Compound & System & Method & Remark & Result \\
\hline
cleavage by aqueous HF of the Si–N bond of Si(NH$_2$)$_2$-NH in cyclic Si(NH$_2$)$_2$NH(SiH$_2$NH)$_3$, a cluster model for silicon nitride & associative pathway, 3 additional explicit waters, etchant concentration 1 mol/L & PBE0-D3(BJ)/SMD//B3LYP-D4 & this method missed its lab check & Gibbs energy of the reactant complex relative to the separated reactants (25 °C) -2.7 kJ/mol; Gibbs energy of the first transition state relative to the separated reactants (Si-F forms, 25 °C) 19.6 kJ/mol; Gibbs energy of the first intermediate relative to the separated reactants (adduct, 25 °C) -43.9 kJ/mol; Gibbs energy of the second intermediate relative to the separated reactants (adduct, 25 °C) 11.3 kJ/mol; Gibbs energy of the third transition state relative to the separated reactants (H transfer, 25 °C) 11.5 kJ/mol; Gibbs energy of the third intermediate relative to the separated reactants (adduct, 25 °C) 2.1 kJ/mol \\
aqueous Si-N bond rupture in the Si(OSiH$_3$)$_2$(NH$_2$)-NHSiH$_3$ cluster model of Si oxynitride with HF as the etching species & associative pathway, 3 additional explicit waters, etchant concentration 1 mol/L & ωB97M-V/C-PCM//B3LYP-D4 & this method missed its lab check & Gibbs energy of the reactant complex relative to the separated reactants (25 °C) 22.7 kJ/mol; Gibbs energy of the first transition state relative to the separated reactants (Si-F forms, 25 °C) 30.6 kJ/mol; Gibbs energy of the first intermediate relative to the separated reactants (adduct, 25 °C) -17.7 kJ/mol; Gibbs energy of the second transition state relative to the separated reactants (Si-O forms, 25 °C) 14.3 kJ/mol; Gibbs energy of the second intermediate relative to the separated reactants (adduct, 25 °C) 7.9 kJ/mol; Gibbs energy of the third transition state relative to the separated reactants (2 H transfers, 25 °C) 34.4 kJ/mol \\
reaction SiH(SiH$_3$)$_2$-SiH$_3$ + NH$_2$O⁻ (Si-Si cleavage, aqueous, Si cluster model) & associative pathway, 3 additional explicit waters, etchant concentration 1 mol/L & PBE0-D3(BJ)/SMD//B3LYP-D4 & this method missed its lab check & Gibbs energy of the reactant complex relative to the separated reactants (25 °C) 30.1 kJ/mol; Gibbs energy of the first transition state relative to the separated reactants (Si-O forms, 25 °C) 33.6 kJ/mol; Gibbs energy of the first intermediate relative to the separated reactants (adduct, 25 °C) 15.4 kJ/mol; Gibbs energy of the second intermediate relative to the separated reactants (with the bond broken and a new group on the center, 25 °C) 60.8 kJ/mol; Gibbs energy of the third transition state relative to the separated reactants (Si-O forms and H transfer, 25 °C) 82.2 kJ/mol; Gibbs energy of the product complex relative to the separated reactants (25 °C) -26.2 kJ/mol \\
aqueous oxidation of the Si-C bond of Si(OSiH3)3-CH3 (a cluster model of a low-k organosilicate) by HO2⁻ & stepwise oxidative pathway, 1 M etchant, 3 added explicit waters & r2SCAN-D4/SMD//B3LYP-D4 & this method missed its lab check & Gibbs energy of the reactant complex relative to the separated reactants (25 °C) 26.0 kJ/mol; Gibbs energy of the first transition state relative to the separated reactants (Si-O forms, 25 °C) 45.9 kJ/mol; Gibbs energy of the intermediate relative to the separated reactants (adduct, 25 °C) 20.9 kJ/mol; Gibbs energy of the second transition state relative to the separated reactants (C-O forms, Si-C breaks and O-O breaks, 25 °C) 60.0 kJ/mol; Gibbs energy of the product complex relative to the separated reactants (25 °C) -334.3 kJ/mol \\
cleavage by aqueous HF of the Si–N bond of Si(OH)$_2$-NH in cyclic Si(OH)$_2$NH(SiH$_2$NH), a cluster model for silicon nitride & microsolvated by 3 additional H2O, c(etchant) = 1 mol/L, direct path without an adduct & ωB97M-V/SMD//B3LYP-D4 & this method missed its lab check & Gibbs energy of the reactant complex relative to the separated reactants (25 °C) 9.6 kJ/mol; Gibbs energy of the transition state relative to the separated reactants (Si-F forms and Si-N breaks, 25 °C) 20.8 kJ/mol; Gibbs energy of the product complex relative to the separated reactants (25 °C) -107.0 kJ/mol \\
aqueous cleavage of the Si-O bond of SiH-O at a corner of the cage Si4O6, whose other corners bear H (a cluster model of hydrogen silsesquioxane) by H3PO4 & associative pathway, 3 additional explicit waters, etchant concentration 1 mol/L & LC-ωPBE-D3(BJ)/SMD//B3LYP-D4 & this method missed its lab check & Gibbs energy of the reactant complex relative to the separated reactants (25 °C) 30.8 kJ/mol; Gibbs energy of the intermediate relative to the separated reactants (adduct, 25 °C) 38.5 kJ/mol; Gibbs energy of the second transition state relative to the separated reactants (Si-O breaks and 2 H transfers, 25 °C) 37.2 kJ/mol; Gibbs energy of the product complex relative to the separated reactants (25 °C) -54.2 kJ/mol \\
oxidation by aqueous HO$_2$⁻ of the Ge–Ge bond in germanium modeled as a GeH$_2$(OH)–GeH$_3$ cluster & one-step oxidation, [etchant] = 1 M, 3 extra explicit H2O & ωB97M-V/C-PCM//B3LYP-D4 & this method missed its lab check & Gibbs energy of the reactant complex relative to the separated reactants (25 °C) 16.8 kJ/mol; Gibbs energy of the transition state relative to the separated reactants (2 Ge-O bonds form, Ge-Ge breaks, O-O breaks and H transfer, 25 °C) 69.1 kJ/mol; Gibbs energy of the product complex relative to the separated reactants (25 °C) -352.7 kJ/mol \\
reaction of OH⁻(aq) with the silicon nitride model cage Si$_4$(NH)$_6$ that breaks the Si–N bond of Si(OH)-NH at one corner (remaining corners terminated with H) & associative pathway, 3 additional explicit waters, etchant concentration 1 mol/L & ωB97M-V/SMD//B3LYP-D4 & this method missed its lab check & Gibbs energy of the reactant complex relative to the separated reactants (25 °C) -10.3 kJ/mol; Gibbs energy of the first transition state relative to the separated reactants (Si-O forms and H transfer, 25 °C) 48.7 kJ/mol; Gibbs energy of the intermediate relative to the separated reactants (adduct, 25 °C) 21.4 kJ/mol; Gibbs energy of the second transition state relative to the separated reactants (Si-N breaks and 2 H transfers, 25 °C) 34.8 kJ/mol; Gibbs energy of the product complex relative to the separated reactants (25 °C) -101.1 kJ/mol \\
H$_3$PO$_4$-aided breaking of the Si-F bond of Si(OH)$_3$-F by H2O under aqueous conditions & associative pathway, 3 additional explicit waters, etchant concentration 1 mol/L & PBE0-D3(BJ)/SMD//B3LYP-D4 & this method missed its lab check & Gibbs energy of the reactant complex relative to the separated reactants (25 °C) 4.9 kJ/mol; Gibbs energy of the first transition state relative to the separated reactants (Si-O forms, 25 °C) 50.3 kJ/mol; Gibbs energy of the first intermediate relative to the separated reactants (adduct, 25 °C) 41.5 kJ/mol; Gibbs energy of the second intermediate relative to the separated reactants (adduct, 25 °C) 52.6 kJ/mol; Gibbs energy of the third transition state relative to the separated reactants (Si-F breaks and H transfer, 25 °C) 71.9 kJ/mol; Gibbs energy of the product complex relative to the separated reactants (25 °C) 32.2 kJ/mol \\
Si–Si bond scission in Si(SiH$_3$)F$_2$-SiH$_3$ (Si cluster model) by aqueous F⁻ in the presence of NH$_4$⁺ & 3 extra explicit H2O, [preassociated etchant] = 1 M, associative mechanism & r2SCAN-D4/SMD//B3LYP-D4 & this method missed its lab check & Gibbs energy of the reactant complex relative to the separated reactants (25 °C) 23.3 kJ/mol; Gibbs energy of the first intermediate relative to the separated reactants (adduct, 25 °C) -9.7 kJ/mol; Gibbs energy of the second transition state relative to the separated reactants (Si-O forms and Si-Si breaks, 25 °C) 53.4 kJ/mol; Gibbs energy of the second intermediate relative to the separated reactants (with the bond broken and a new group on the center, 25 °C) 38.1 kJ/mol; Gibbs energy of the product complex relative to the separated reactants (25 °C) -122.3 kJ/mol \\
wet chemical oxidation of the Ga-Sb bond in GaSb (cluster model GaCl$_2$(H$_2$O)-SbH$_2$) by aqueous H$_2$O$_2$ & stepwise oxidative pathway, 1 M etchant, 3 added explicit waters & ωB97M-V/C-PCM//B3LYP-D4 & this method missed its lab check; includes the metal's uptake of water; the metal may hold too few waters & Gibbs energy of the reactant complex relative to the separated reactants (25 °C) 11.2 kJ/mol; Gibbs energy of the intermediate relative to the separated reactants (with the bond whole and no new group other than water on the metal after the oxidant has split, 25 °C) -232.8 kJ/mol; Gibbs energy of the second transition state relative to the separated reactants (Ga-O forms and Ga-Sb breaks, 25 °C) -237.0 kJ/mol; Gibbs energy of the product complex relative to the separated reactants (25 °C) -332.9 kJ/mol \\
the aqueous cleavage of the In-P bond of In(OH)2(H2O)-PH2 (a cluster model of InP) by HBr & 3 further explicit waters, etchant at 1 mol/L, its parts already together, a path on which the metal first binds the new group & LC-ωPBE-D3(BJ)/SMD//B3LYP-D4 & this method missed its lab check; includes the metal's uptake of water; the metal may hold too few waters & Gibbs energy of the reactant complex relative to the separated reactants (25 °C) -49.1 kJ/mol; Gibbs energy of the first transition state relative to the separated reactants (In-Br forms, 25 °C) -31.1 kJ/mol; Gibbs energy of the intermediate relative to the separated reactants (with the bond whole and a new group other than water on the metal, 25 °C) -61.0 kJ/mol; Gibbs energy of the second transition state relative to the separated reactants (In-O forms, In-P breaks and H transfer, 25 °C) 61.1 kJ/mol; Gibbs energy of the product complex relative to the separated reactants (25 °C) -41.0 kJ/mol \\
Si-Ge bond oxidation in an aqueous medium with HO$_2$⁻ as the oxidant (SiGe represented by a Si(GeH$_3$)F$_2$-GeH$_3$ cluster) & stepwise oxidative pathway, 1 M etchant, 3 added explicit waters & PBE0-D3(BJ)/SMD//B3LYP-D4 & this method missed its lab check & Gibbs energy of the reactant complex relative to the separated reactants (25 °C) 27.7 kJ/mol; Gibbs energy of the intermediate relative to the separated reactants (adduct, 25 °C) -37.4 kJ/mol; Gibbs energy of the second transition state relative to the separated reactants (Ge-O forms, Si-Ge breaks, O-O breaks and H transfer, 25 °C) -23.3 kJ/mol; Gibbs energy of the product complex relative to the separated reactants (25 °C) -487.4 kJ/mol \\
aqueous Si–Ge cleavage reaction between OH⁻ and Si(OSiH$_3$)$_3$-GeH$_3$ (a molecular model of SiGe with a native oxide overlayer) & associative pathway, 3 additional explicit waters, etchant concentration 1 mol/L & PBE0-D3(BJ)/SMD//B3LYP-D4 & this method missed its lab check & Gibbs energy of the reactant complex relative to the separated reactants (25 °C) 36.9 kJ/mol; Gibbs energy of the first transition state relative to the separated reactants (Si-O forms, 25 °C) 51.3 kJ/mol; Gibbs energy of the first intermediate relative to the separated reactants (adduct, 25 °C) 8.2 kJ/mol; Gibbs energy of the second transition state relative to the separated reactants (Si-Ge breaks, 25 °C) 18.1 kJ/mol; Gibbs energy of the second intermediate relative to the separated reactants (with the bond broken and a new group on the center, 25 °C) -32.7 kJ/mol; Gibbs energy of the third transition state relative to the separated reactants (H transfer, 25 °C) -24.9 kJ/mol \\
aqueous Si-O scission with NH$_2$O⁻ as the etching species (Si(OH)$_2$F-OSi(OH)$_3$ cluster for SiO$_2$) & associative pathway, 3 additional explicit waters, etchant concentration 1 mol/L & LC-ωPBE-D3(BJ)/SMD//B3LYP-D4 & this method missed its lab check & Gibbs energy of the reactant complex relative to the separated reactants (25 °C) -43.6 kJ/mol; Gibbs energy of the first transition state relative to the separated reactants (Si-O forms and H transfer, 25 °C) -16.8 kJ/mol; Gibbs energy of the intermediate relative to the separated reactants (adduct, 25 °C) -39.5 kJ/mol; Gibbs energy of the second transition state relative to the separated reactants (Si-O breaks, 25 °C) 19.1 kJ/mol; Gibbs energy of the product complex relative to the separated reactants (25 °C) -19.8 kJ/mol \\
aqueous cleavage of the Al-O bond of [AlF2(H2O)3-OH2]⁺ by water & +3 explicit H2O, pure H2O, H2O exchange & LC-ωPBE-D3(BJ)/SMD//B3LYP-D4 & this method missed its lab check & Gibbs energy of the reactant complex relative to the separated reactants (25 °C) -3.4 kJ/mol; Gibbs energy of the transition state relative to the separated reactants (Al-O breaks, 25 °C) 29.2 kJ/mol; Gibbs energy of the product complex relative to the separated reactants (25 °C) -4.3 kJ/mol \\
Si–N scission of a water-solvated silicon nitride cluster (Si(NH$_2$)$_3$-NHSiH$_3$) by HF in combination with the H$_3$O⁺ cation & 3 extra explicit H2O, [preassociated etchant] = 1 M, associative mechanism & DLPNO-CCSD(T)/CBS//B3LYP-D4 plus ωB97M-V/SMD solvation & this method missed its lab check & Gibbs energy of the reactant complex relative to the separated reactants (25 °C) -34.1 kJ/mol; Gibbs energy of the first transition state relative to the separated reactants (Si-F forms, 25 °C) -23.8 kJ/mol; Gibbs energy of the first intermediate relative to the separated reactants (adduct, 25 °C) -119.0 kJ/mol; Gibbs energy of the second transition state relative to the separated reactants (Si-O forms, 25 °C) -84.4 kJ/mol; Gibbs energy of the second intermediate relative to the separated reactants (adduct, 25 °C) -92.3 kJ/mol; Gibbs energy of the third transition state relative to the separated reactants (2 H transfers, 25 °C) -84.1 kJ/mol \\
aqueous reaction of the OH⁻ ion with Hf(OH)$_3$-NH$_2$ (a model cluster for the oxidised surface of hafnium nitride) that breaks the Hf–N bond & 3 extra explicit H2O, [etchant] = 1 M, hydrolysis pathway & PBE0-D3(BJ)/SMD//B3LYP-D4 & this method missed its lab check; includes the metal's uptake of water; the metal may hold too few waters & Gibbs energy of the reactant complex relative to the separated reactants (25 °C) -134.5 kJ/mol; Gibbs energy of the transition state relative to the separated reactants (Hf-N breaks, 25 °C) -90.5 kJ/mol; Gibbs energy of the product complex relative to the separated reactants (25 °C) -120.2 kJ/mol \\
attack by H$_2$O$_2$, with retention of its O–O bond, that ruptures the Sc–O bond of a Sc(OH)$_2$(H$_2$O)-OSc(OH)$_2$(H$_2$O) cluster representing Sc$_2$O$_3$ in aqueous medium & 3 additional explicit water molecules, 1 M etchant, pathway in which the metal first binds the incoming group & LC-ωPBE-D3(BJ)/SMD//B3LYP-D4 & this method missed its lab check; includes the metal's uptake of water; the metal may hold too few waters; forms with a further bridge, which can be much lower, were left out & Gibbs energy of the reactant complex relative to the separated reactants (25 °C) -54.8 kJ/mol; Gibbs energy of the first transition state relative to the separated reactants (Sc-O forms, 25 °C) -31.9 kJ/mol; Gibbs energy of the first intermediate relative to the separated reactants (with the bond whole and a new group other than water on the metal, 25 °C) -54.8 kJ/mol; Gibbs energy of the second transition state relative to the separated reactants (H transfer, 25 °C) -49.0 kJ/mol; Gibbs energy of the second intermediate relative to the separated reactants (with the bond whole and a new group other than water on the metal, 25 °C) -68.5 kJ/mol; Gibbs energy of the third transition state relative to the separated reactants (Sc-O breaks, 25 °C) -25.3 kJ/mol \\
aqueous reaction of the OH⁻ ion with Zr(OH)$_3$-NH$_2$ (a model cluster for the oxidised surface of zirconium nitride) that breaks the Zr–N bond & 3 extra explicit H2O, [etchant] = 1 M, hydrolysis pathway & LC-ωPBE-D3(BJ)/SMD//B3LYP-D4 & this method missed its lab check; includes the metal's uptake of water; the metal may hold too few waters & Gibbs energy of the reactant complex relative to the separated reactants (25 °C) -119.8 kJ/mol; Gibbs energy of the transition state relative to the separated reactants (Zr-N breaks, 25 °C) -77.8 kJ/mol; Gibbs energy of the product complex relative to the separated reactants (25 °C) -106.3 kJ/mol \\
the aqueous cleavage of the Ti-O bond of Ti(OH)3-OTi(OH)3 (a cluster model of TiO2) by H2SO4 & 3 further explicit waters, etchant at 1 mol/L, its parts already together, a path on which the metal first binds the new group & PBE0-D3(BJ)/SMD//B3LYP-D4 & this method missed its lab check; includes the metal's uptake of water; the metal may hold too few waters; forms with a further bridge, which can be much lower, were left out & Gibbs energy of the reactant complex relative to the separated reactants (25 °C) -20.6 kJ/mol; Gibbs energy of the first transition state relative to the separated reactants (Ti-O forms, 25 °C) 19.7 kJ/mol; Gibbs energy of the intermediate relative to the separated reactants (with the bond whole and a new group other than water on the metal, 25 °C) -24.6 kJ/mol; Gibbs energy of the product complex relative to the separated reactants (25 °C) -12.0 kJ/mol \\
aqueous Si-O scission with HF$_2$⁻ as the etching species (Si(OSiH$_3$)$_2$(OH)-OH cluster for SiO$_2$) & associative pathway, 3 additional explicit waters, etchant concentration 1 mol/L & LC-ωPBE-D3(BJ)/SMD//B3LYP-D4 & this method missed its lab check & Gibbs energy of the reactant complex relative to the separated reactants (25 °C) 15.4 kJ/mol; Gibbs energy of the first transition state relative to the separated reactants (Si-F forms, 25 °C) 58.3 kJ/mol; Gibbs energy of the first intermediate relative to the separated reactants (adduct, 25 °C) 36.8 kJ/mol; Gibbs energy of the second transition state relative to the separated reactants (2 H transfers, 25 °C) 46.2 kJ/mol; Gibbs energy of the second intermediate relative to the separated reactants (adduct, 25 °C) 40.5 kJ/mol; Gibbs energy of the product complex relative to the separated reactants (25 °C) 18.3 kJ/mol \\
OH⁻-mediated Si–O bond breaking with N(CH$_3$)$_4$⁺ participation in the SiO$_2$ model compound Si(OH)$_2$F-OSi(OH)$_3$ in water & 3 extra explicit H2O, [preassociated etchant] = 1 M, associative mechanism & ωB97M-V/C-PCM//B3LYP-D4 & this method missed its lab check & Gibbs energy of the reactant complex relative to the separated reactants (25 °C) -55.4 kJ/mol; Gibbs energy of the first transition state relative to the separated reactants (Si-O forms and H transfer, 25 °C) -20.5 kJ/mol; Gibbs energy of the intermediate relative to the separated reactants (adduct, 25 °C) -61.9 kJ/mol; Gibbs energy of the second transition state relative to the separated reactants (Si-O breaks, 25 °C) -14.0 kJ/mol; Gibbs energy of the product complex relative to the separated reactants (25 °C) -40.2 kJ/mol \\
splitting of the Si–Si bond of the Si model cluster Si(SiH$_3$)F$_2$-SiH$_3$ by HF acting with HCl under aqueous conditions & 3 extra explicit H2O, [preassociated etchant] = 1 M, associative mechanism & r2SCAN-D4/SMD//B3LYP-D4 & this method missed its lab check & Gibbs energy of the reactant complex relative to the separated reactants (25 °C) 25.4 kJ/mol; Gibbs energy of the first transition state relative to the separated reactants (Si-F forms and H transfer, 25 °C) 46.1 kJ/mol; Gibbs energy of the intermediate relative to the separated reactants (adduct, 25 °C) 41.8 kJ/mol; Gibbs energy of the second transition state relative to the separated reactants (Si-Si breaks and H transfer, 25 °C) 104.4 kJ/mol; Gibbs energy of the product complex relative to the separated reactants (25 °C) -91.7 kJ/mol \\
aqueous Hf-O scission with HCl as the etching species (Hf(OH)$_2$F-OHf(OH)$_3$ cluster for HfO$_2$) & with 3 extra waters treated explicitly, 1 mol L⁻¹ preassembled etchant, metal first coordinates the incoming group & LC-ωPBE-D3(BJ)/SMD//B3LYP-D4 & this method missed its lab check; includes the metal's uptake of water; the metal may hold too few waters; forms with a further bridge, which can be much lower, were left out & Gibbs energy of the reactant complex relative to the separated reactants (25 °C) -120.6 kJ/mol; Gibbs energy of the first transition state relative to the separated reactants (Hf-Cl forms, 25 °C) -105.8 kJ/mol; Gibbs energy of the intermediate relative to the separated reactants (with the bond whole and a new group other than water on the metal, 25 °C) -152.8 kJ/mol; Gibbs energy of the second transition state relative to the separated reactants (Hf-O breaks, 25 °C) -96.3 kJ/mol; Gibbs energy of the product complex relative to the separated reactants (25 °C) -105.6 kJ/mol \\
Si-O bond-breaking step in the etching of borosilicate glass by aqueous F⁻ (cluster model Si(OH)$_3$-OB(OH)$_2$) & associative pathway, 3 additional explicit waters, etchant concentration 1 mol/L & PBE0-D3(BJ)/SMD//B3LYP-D4 & this method missed its lab check & Gibbs energy of the reactant complex relative to the separated reactants (25 °C) 2.1 kJ/mol; Gibbs energy of the first transition state relative to the separated reactants (Si-F forms, 25 °C) 36.3 kJ/mol; Gibbs energy of the intermediate relative to the separated reactants (adduct, 25 °C) 13.3 kJ/mol; Gibbs energy of the second transition state relative to the separated reactants (Si-O breaks, 25 °C) 47.4 kJ/mol; Gibbs energy of the product complex relative to the separated reactants (25 °C) 8.0 kJ/mol \\
aqueous Al-O scission with OH⁻ as the etching species (AlF$_2$(H$_2$O)-OAl(OH)$_2$(H$_2$O) cluster for Al$_2$O$_3$) & 3 extra explicit H2O, [etchant] = 1 M, hydrolysis pathway & ωB97M-V/C-PCM//B3LYP-D4 & this method missed its lab check; includes the metal's uptake of water; the metal may hold too few waters; forms with a further bridge, which can be much lower, were left out & Gibbs energy of the reactant complex relative to the separated reactants (25 °C) -79.1 kJ/mol; Gibbs energy of the transition state relative to the separated reactants (Al-O breaks, 25 °C) -69.8 kJ/mol; Gibbs energy of the product complex relative to the separated reactants (25 °C) -82.1 kJ/mol \\
aqueous Si-O scission with H$_2$PO$_4$⁻ as the etching species (Si(OH)$_3$-OSiH$_3$ cluster for SiO$_2$) & associative pathway, 3 additional explicit waters, etchant concentration 1 mol/L & LC-ωPBE-D3(BJ)/SMD//B3LYP-D4 & this method missed its lab check & Gibbs energy of the reactant complex relative to the separated reactants (25 °C) 5.7 kJ/mol; Gibbs energy of the first transition state relative to the separated reactants (Si-O forms, 25 °C) 36.0 kJ/mol; Gibbs energy of the first intermediate relative to the separated reactants (adduct, 25 °C) 32.6 kJ/mol; Gibbs energy of the second transition state relative to the separated reactants (H transfer, 25 °C) 57.7 kJ/mol; Gibbs energy of the second intermediate relative to the separated reactants (adduct, 25 °C) 59.9 kJ/mol; Gibbs energy of the product complex relative to the separated reactants (25 °C) 14.1 kJ/mol \\
acid hydrolysis of the W–O bond in the WO$_3$ cluster model WO$_2$(OH)-OWO$_2$OH by aqueous H$_3$O⁺ & 3 extra explicit H2O, [etchant] = 1 M, hydrolysis pathway & r2SCAN-D4/SMD//B3LYP-D4 & this method missed its lab check; probably too high, as the hydronium must stay beside the bond; includes the metal's uptake of water; the metal may hold too few waters; forms with a further bridge, which can be much lower, were left out & Gibbs energy of the reactant complex relative to the separated reactants (25 °C) -6.1 kJ/mol; Gibbs energy of the transition state relative to the separated reactants (W-O breaks, 25 °C) 44.9 kJ/mol; Gibbs energy of the product complex relative to the separated reactants (25 °C) 27.9 kJ/mol \\
solution-phase Si-Si bond oxidation of Si(OH)$_3$-SiH$_3$ (Si cluster model, oxidizer: Cl$_2$, solvent: water) & one-step oxidation, [etchant] = 1 M, 3 extra explicit H2O & DLPNO-CCSD(T)/CBS//B3LYP-D4 plus ωB97M-V/SMD solvation & this method missed its lab check & Gibbs energy of the reactant complex relative to the separated reactants (25 °C) 20.0 kJ/mol; Gibbs energy of the transition state relative to the separated reactants (2 Si-Cl bonds form, Si-Si breaks and Cl-Cl breaks, 25 °C) 85.0 kJ/mol; Gibbs energy of the product complex relative to the separated reactants (25 °C) -400.9 kJ/mol \\
water attack in the aqueous phase that breaks the Si–Si bond of SiH$_2$-Si on a (100)-type edge of a ten-atom silicon cage passivated with hydrogen & 3 additional explicit water molecules, pure water, direct pathway without an adduct & LC-ωPBE-D3(BJ)/SMD//B3LYP-D4 & this method missed its lab check & Gibbs energy of the reactant complex relative to the separated reactants (25 °C) 18.7 kJ/mol; Gibbs energy of the intermediate relative to the separated reactants (with the bond broken and a new group on the center, 25 °C) 120.8 kJ/mol; Gibbs energy of the second transition state relative to the separated reactants (2 H transfers, 25 °C) 117.2 kJ/mol; Gibbs energy of the product complex relative to the separated reactants (25 °C) -12.3 kJ/mol \\
aqueous cleavage of the Sn-O bond of Sn(OH)3-OIn(OH)2(H2O) (a cluster model of an oxide of In, Ga, Zn or Sn, such as IGZO or ITO) by F⁻ & 3 additional explicit water molecules, 1 M etchant, pathway in which the metal first binds the incoming group & ωB97M-V/SMD//B3LYP-D4 & this method missed its lab check; includes the metal's uptake of water; the metal may hold too few waters; forms with a further bridge, which can be much lower, were left out & Gibbs energy of the reactant complex relative to the separated reactants (25 °C) -50.7 kJ/mol; Gibbs energy of the first transition state relative to the separated reactants (Sn-F forms, 25 °C) -31.5 kJ/mol; Gibbs energy of the intermediate relative to the separated reactants (with the bond whole and a new group other than water on the metal, 25 °C) -90.9 kJ/mol; Gibbs energy of the second transition state relative to the separated reactants (Sn-O breaks, 25 °C) -49.9 kJ/mol; Gibbs energy of the product complex relative to the separated reactants (25 °C) -53.1 kJ/mol \\